DFT results

| compound | system | method | remark | specific resistance added to the clean boundary's [fΩ m²] | specific resistance [fΩ m²] | mean electron reflection probability [%] | Landauer conductance per area [×10¹⁵ S/m²] |
|---|---|---|---|---|---|---|---|
| Ag at the Σ3(112)[1-10] symmetric tilt GB in fcc Rh | substitutional (Rh replaced), solute loading 5.65 atoms per nm² | PBEsol + Landauer transport | the same calculation in r2SCAN missed its lab check on pure metals' clean boundaries; the solute changed the boundary's structure; may not be converged | 0.163 | 0.548 | 55.7 | 1.016 |
| Mg solute at the Al Σ5(210)[001] STGB (fcc) | substitutional (Al replaced), solute loading 5.61 atoms per nm² | LAK + Landauer transport | the same calculation in r2SCAN missed its lab check on pure metals' clean boundaries; may not be converged | 0.28 | 0.730 | 50.3 | 0.6886 |
| Mn substituting for Ru at the Σ5 (210)[001] symmetric tilt grain boundary in CsCl-type RuAl | 2.51 solute atoms per nm² | LDA + Landauer transport | the same calculation in r2SCAN missed its lab check on pure metals' clean boundaries; what a magnetic solute adds depends strongly on the functional; may not be converged | 0.31 | 2.00 | 72.8 | 0.3645 |
| Cl-doped Σ9 (114)[1-10] symmetric tilt grain boundary in bcc W | solute in interstitial positions, 1.17 per nm² of boundary area | PBEsol + Landauer transport | the same calculation in r2SCAN missed its lab check on pure metals' clean boundaries; may not be converged | 0.14 | 1.37 | 56.6 | 0.4139 |
| Co substituting for Al at the Σ3 (112)[1-10] symmetric tilt grain boundary in L12 Al3Sc | 1.22 solute atoms per nm² | PBEsol + Landauer transport | the same calculation in r2SCAN missed its lab check on pure metals' clean boundaries; what a magnetic solute adds depends strongly on the functional; the functionals differ on the solute's moment; may not be converged; its magnetic state is unsure | 0.42 | 2.16 | 54.9 | 0.2543 |
| Ti_Ni substitutional defect at the (111) twin boundary of MnP-type NiSi | boundary loaded with 2.63 solute atoms per nm² | r²SCAN + Landauer transport | this method missed its lab check on pure metals' clean boundaries; may not be converged | 0.79 | 2.35 | 58.9 | 0.2513 |
| Sn solute at the fcc Ir Σ7 (321)[-111] STGB | substitutional (Ir replaced), solute loading 3.62 atoms per nm² | r²SCAN + Landauer transport | this method missed its lab check on pure metals' clean boundaries; may not be converged | 0.15 | 0.906 | 64.5 | 0.7121 |
| Mn at the Σ11(332)[1-10] STGB in bcc Mo | substitutional (Mo replaced), solute loading 1.07 atoms per nm² | PBEsol + Landauer transport | the same calculation in r2SCAN missed its lab check on pure metals' clean boundaries; what a magnetic solute adds depends strongly on the functional; the functionals differ on the solute's moment; may not be converged; its magnetic state is unsure | -0.028 | 0.858 | 51.7 | 0.6025 |